Simulation summary

When glassy As₂₆Te₇₄ is calculated with r2SCAN+rVV10 (remark: a learned potential made the glass), the density ρ is 5.498 g/cc, the E is 18.894 GPa, the average coordination number Z is 2.367, the bond length averaged over all bonds is 2.715 Å and the formation energy E_f is 0.119 eV atom⁻¹.
When amorphous Si75N25 at 2.651 g/cm³ is calculated with r2SCAN with HSE06's shift (remark: a learned potential made the glass; this method failed a lab check: refractive index), the refractive index at 633 nm is 3.815.
When glassy (SiO₂)₀.₈₅₁(Al₂O₃)₀.₀₆₄(CaO)₀.₀₈₅ is calculated with r2SCAN+rVV10 (remark: a learned potential made the glass; this method failed its lab check; its conductivities tend to be low), the harmonic (Allen-Feldman) thermal conductivity at 600 K is 1.13 W m⁻¹ K⁻¹.
When non-crystalline Ni₃₂Fe₃₀Ta₂₀P₁₈ is calculated with r²SCAN (remark: a learned potential made the glass), the harmonic phonon specific heat at 100 K is 0.179 J/(g K), the harmonic phonon specific heat at 150 K is 0.236 J/(g K), the harmonic phonon specific heat at 200 K is 0.267 J/(g K), the harmonic phonon specific heat at 250 K is 0.284 J/(g K), the harmonic phonon specific heat at 300 K is 0.295 J/(g K) and the harmonic phonon specific heat at 400 K is 0.306 J/(g K).
We ran r2SCAN+rVV10 on glassy (SnO₂)₀.₇(GeO₂)₀.₃ (remark: a learned potential made the glass; this method failed its lab check; its conductivities tend to be low) and found that its Allen–Feldman thermal conductivity κ_AF at 300 K is 0.708 W m⁻¹ K⁻¹ and its thermal diffusivity α at 300 K is 0.300 mm²/s.
We ran r²SCAN on amorphous Ta62Cu38 (remark: a learned potential made the glass; some cells are partly ordered) and found that its harmonic phonon specific heat at 500 K is 0.180 J/(g K) and its harmonic phonon specific heat at 600 K is 0.181 J/(g K).
We ran r²SCAN on non-crystalline Fe₆₇B₃₃ (remark: a learned potential made the glass) and found that its harmonic phonon specific heat at 500 K is 0.561 J/(g K) and its harmonic phonon specific heat at 600 K is 0.574 J/(g K).
We ran r2SCAN+rVV10 on glassy (HfO₂)₀.₈₁(MgO)₀.₁₆₄(La₂O₃)₀.₀₂₆ (remark: a learned potential made the glass) and found that its harmonic phonon specific heat at 100 K is 0.124 J/(g K), its harmonic phonon specific heat at 150 K is 0.186 J/(g K), its harmonic phonon specific heat at 200 K is 0.234 J/(g K), its harmonic phonon specific heat at 250 K is 0.270 J/(g K), its harmonic phonon specific heat at 300 K is 0.296 J/(g K) and its harmonic phonon specific heat at 400 K is 0.329 J/(g K).